Calculated properties

| Compound | Symmetry | Method | Result |
|---|---|---|---|
| LiCu3MnS4 | P-43m | r2SCAN | minimum Mn–S interatomic distance 2.26 Å; minimum Cu–S interatomic distance 2.32 Å; minimum Li–S interatomic distance 2.44 Å |
| Sc4Bi3Se | Cmmm | r2SCAN+rVV10 | minimum Sc–Se interatomic distance 2.85 Å; minimum Sc–Bi interatomic distance 2.93 Å |
| PdO2 | P63mc | r2SCAN+rVV10 | minimum Pd–O interatomic distance 2.01 Å |
| Zn2Ga5Sn | Immm | r2SCAN | minimum Zn–Ga interatomic distance 2.54 Å; minimum Zn–Sn interatomic distance 2.95 Å |
| EuZnGe | P6_3/mmc | r2SCAN | minimum Zn–Ge interatomic distance 2.47 Å; minimum Eu–Zn interatomic distance 3.27 Å |
| K3Sc2CrSe6 | C2/m | r2SCAN+rVV10 | minimum Cr–Se interatomic distance 2.61 Å; minimum Sc–Se interatomic distance 2.72 Å; minimum K–Se interatomic distance 3.20 Å |
| C20H28CuNa2O26 | C2/m | r2SCAN+rVV10 | minimum H–O interatomic distance 0.97 Å; minimum H–C interatomic distance 1.08 Å; minimum C–O interatomic distance 1.22 Å; C–C nearest-neighbor distance 1.39 Å; minimum Cu–O interatomic distance 1.97 Å; minimum Na–O interatomic distance 2.27 Å |
| MnPt5As | P4/mmm | r2SCAN | minimum Pt–As interatomic distance 2.53 Å; minimum Mn–Pt interatomic distance 2.79 Å; Pt–Pt nearest-neighbor distance 2.79 Å |
| GePTe | Pnna | r2SCAN+rVV10 | P–P nearest-neighbor distance 2.22 Å; minimum Ge–P interatomic distance 2.35 Å; minimum Ge–Te interatomic distance 2.56 Å |
| Fe4Ni15Si | P4/mmm | r2SCAN | Ni–Ni nearest-neighbor distance 2.45 Å; minimum Ni–Si interatomic distance 2.45 Å; minimum Fe–Ni interatomic distance 2.48 Å |
| LiGa(SO4)2 | C2/m | r2SCAN | minimum S–O interatomic distance 1.43 Å; minimum Ga–O interatomic distance 1.92 Å; minimum Li–O interatomic distance 1.95 Å |
| GaSbCl6 | P2_1/c | r2SCAN+rVV10 | minimum Ga–Cl interatomic distance 2.15 Å; minimum Sb–Cl interatomic distance 2.33 Å |
| MgAu6Al5 | Cmmm | r2SCAN | minimum Au–Al interatomic distance 2.71 Å; minimum Mg–Au interatomic distance 2.81 Å |
| YScGe2 | Amm2 | r2SCAN | Ge–Ge nearest-neighbor distance 2.64 Å; minimum Y–Ge interatomic distance 2.86 Å; minimum Sc–Ge interatomic distance 2.89 Å |
| Cs3HoNb2O8 | P-3m1 | r2SCAN | minimum Nb–O interatomic distance 1.79 Å; minimum Ho–O interatomic distance 2.26 Å; minimum Cs–O interatomic distance 2.85 Å |
| HfZr3C3N | R3m | r2SCAN | minimum Zr–C interatomic distance 2.29 Å; minimum Hf–C interatomic distance 2.31 Å; minimum Zr–N interatomic distance 2.35 Å |
| Al2SnBr8 | C2/m | r2SCAN+rVV10 | minimum Al–Br interatomic distance 2.27 Å; minimum Sn–Br interatomic distance 2.98 Å |
| Sc4AsTe2S | P2/m | r2SCAN | minimum Sc–S interatomic distance 2.63 Å; minimum Sc–As interatomic distance 2.67 Å; minimum Sc–Te interatomic distance 2.97 Å |
| Cs2BaUSe4 | P2/m | r2SCAN+rVV10 | minimum U–Se interatomic distance 2.80 Å; minimum Ba–Se interatomic distance 3.21 Å; minimum Cs–Se interatomic distance 3.52 Å |
| TiRhPt4 | C2/m | r2SCAN | Pt–Pt nearest-neighbor distance 2.73 Å; minimum Rh–Pt interatomic distance 2.74 Å; minimum Ti–Pt interatomic distance 2.74 Å |
| NiPd5Zn6 | Cmmm | r2SCAN | minimum Ni–Zn interatomic distance 2.57 Å; minimum Pd–Zn interatomic distance 2.57 Å |
| Ca3PdAu3 | C2/m | r2SCAN | minimum Pd–Au interatomic distance 2.70 Å; Au–Au nearest-neighbor distance 2.81 Å; minimum Ca–Pd interatomic distance 2.99 Å; minimum Ca–Au interatomic distance 3.03 Å |
| Hf3ZrCo | Cmmm | r2SCAN | minimum Hf–Co interatomic distance 2.52 Å; minimum Hf–Zr interatomic distance 3.19 Å |
| Ta2NbFe3 | P4/mmm | r2SCAN | minimum Ta–Fe interatomic distance 2.64 Å; minimum Nb–Fe interatomic distance 2.67 Å |